{"formula": "hexagonal WAl₅", "sg": "P6₃22", "case": "Si_W, substitution level 1/8", "xc": "DFT-LDA", "mean density of states in a window of roughly ±0.4 eV centred on EF [states/eV per atom]": 0.306}
{"formula": "tetragonal USAs", "sg": "P4/nmm", "case": "neutral Asᵢ, supercell size: 24 atoms", "xc": "rVV10", "mean density of states in a window of roughly ±0.4 eV centred on EF [states/eV per atom]": 1.472, "DOS spin polarization near EF [%]": 67.57, "total spin magnetic moment of the cell [Bohr magnetons]": 16.01, "max. atomic spin moment ms [Bohr magnetons]": 1.774}
{"formula": "orthorhombic Ga₂NAs", "sg": "Pmc2₁", "case": "neutral V_Ga (site 1 of 2), supercell size: 32 atoms", "xc": "GGA-PBEsol", "mean density of states in a window of roughly ±0.4 eV centred on EF [states/eV per atom]": 0.144}
{"formula": "trigonal MgY₂Zn₃", "sg": "P3̄m1", "case": "La_Y (site 3 of 3), substitution level 1/12", "xc": "DFT-LDA", "mean density of states in a window of roughly ±0.4 eV centred on EF [states/eV per atom]": 0.534}
{"formula": "Y3UBi4", "sg": "Pm-3m", "xc": "HSE", "mean density of states in a window of roughly ±0.4 eV centred on EF [states/eV per atom]": 0.170, "DOS spin polarization near EF [%]": 50.27, "max. atomic spin moment ms [Bohr magnetons]": 2.789, "enthalpy of mixing ΔH_mix from the Fm3̄m end members UBi and YBi [meV per atom]": 13.95}
{"formula": "orthorhombic La₂Ni₃AlGe₄", "sg": "C222", "case": "In_Ge (site 1 of 3), substitution level 1/12", "xc": "LAK", "mean density of states in a window of roughly ±0.4 eV centred on EF [states/eV per atom]": 0.399}
{"formula": "trigonal HfNb₇C₆Si₂", "sg": "P3m1", "xc": "LDA+SOC", "mean density of states in a window of roughly ±0.4 eV centred on EF [states/eV per atom]": 0.405}
{"formula": "La2YGaN", "sg": "P4/mmm", "xc": "DFT-LDA", "mean density of states in a window of roughly ±0.4 eV centred on EF [states/eV per atom]": 0.504}
{"formula": "triclinic TiCoNi₄Al₄", "sg": "P1", "case": "neutral V_Ni (next to 6 Al and 2 Ti), supercell size: 30 atoms", "xc": "r²SCAN", "mean density of states in a window of roughly ±0.4 eV centred on EF [states/eV per atom]": 0.540}
{"formula": "orthorhombic Ta₃W₁₃", "sg": "Amm2", "xc": "HISS", "mean density of states in a window of roughly ±0.4 eV centred on EF [states/eV per atom]": 0.266}
{"formula": "cubic KRbCoF₆", "sg": "F4̄3m", "xc": "WC", "remark": "doubtful: the run may have ended in a false, metastable or unconverged electronic or spin state", "mean density of states in a window of roughly ±0.4 eV centred on EF [states/eV per atom]": 0.725, "DOS spin polarization near EF [%]": -22.76, "max. atomic spin moment ms [Bohr magnetons]": 2.906}
{"formula": "cubic Ta₂WMo", "sg": "F4̄3m", "xc": "rSCAN", "mean density of states in a window of roughly ±0.4 eV centred on EF [states/eV per atom]": 0.717}
{"formula": "tetragonal HfRuNiSi₂", "sg": "I4̄m2", "case": "neutral Ru_Hf, supercell size: 25 atoms", "xc": "BEEF-vdW", "mean density of states in a window of roughly ±0.4 eV centred on EF [states/eV per atom]": 0.520}
{"formula": "NaRuBi2O6", "sg": "R3", "case": "neutral Bi vacancy (site 1 of 2), 30-atom cell", "xc": "optB88-vdW", "mean density of states in a window of roughly ±0.4 eV centred on EF [states/eV per atom]": 0.512}
{"formula": "trigonal Mn₃Se₄Te₂", "sg": "P3m1", "case": "P_Se (site 3 of 4), substitution level 1/16", "xc": "rVV10", "mean density of states in a window of roughly ±0.4 eV centred on EF [states/eV per atom]": 0.568, "DOS spin polarization near EF [%]": -0.84, "total spin magnetic moment of the cell [Bohr magnetons]": 34.93, "max. atomic spin moment ms [Bohr magnetons]": 3.147}
{"formula": "orthorhombic HfZr₂PtAu₂Al₃", "sg": "Amm2", "xc": "GGA-PBEsol", "mean density of states in a window of roughly ±0.4 eV centred on EF [states/eV per atom]": 0.430}
{"formula": "Mg2Pd3Cu3", "sg": "Pmmm", "xc": "BEEF-vdW", "mean density of states in a window of roughly ±0.4 eV centred on EF [states/eV per atom]": 0.244}
{"formula": "rhombohedral Sc₃Ge₂", "sg": "R3̄", "xc": "r²SCAN", "mean density of states in a window of roughly ±0.4 eV centred on EF [states/eV per atom]": 0.645}
{"formula": "orthorhombic Ru₃CoNi₂Al₆", "sg": "Amm2", "case": "Au_Ru (next to 8 Al, 2 Co, 1 Ni and 3 Ru), substitution level 1/6", "xc": "r²SCAN", "mean density of states in a window of roughly ±0.4 eV centred on EF [states/eV per atom]": 0.344}
{"formula": "tetragonal Ca₂Ir₄Ga₃Sn", "sg": "P4̄m2", "case": "neutral Ca_Ga (4-fold site), supercell size: 30 atoms", "xc": "GGA-PBEsol", "mean density of states in a window of roughly ±0.4 eV centred on EF [states/eV per atom]": 0.411}
{"formula": "triclinic Mg₅Ga₄Al₄", "sg": "P1̄", "case": "neutral V_Mg (4-fold site), supercell size: 26 atoms", "xc": "r2SCAN+rVV10", "mean density of states in a window of roughly ±0.4 eV centred on EF [states/eV per atom]": 0.395}
{"formula": "rhombohedral Hf₃Zr₂CN₄", "sg": "R3m", "case": "neutral V_Zr (site 1 of 2), supercell size: 30 atoms", "xc": "r²SCAN", "mean density of states in a window of roughly ±0.4 eV centred on EF [states/eV per atom]": 0.233}
{"formula": "hexagonal Zr₃Ta₃NiGe₂", "sg": "P6̄2m", "xc": "r²SCAN", "mean density of states in a window of roughly ±0.4 eV centred on EF [states/eV per atom]": 0.556, "enthalpy of mixing ΔH_mix from the P6̄2m end members Zr₆NiGe₂ and Ta₆NiGe₂ [meV per atom]": 114.9}
{"formula": "antiperovskite Cr₃GaN", "sg": "Pm3̄m", "xc": "mBEEF", "mean density of states in a window of roughly ±0.4 eV centred on EF [states/eV per atom]": 0.856}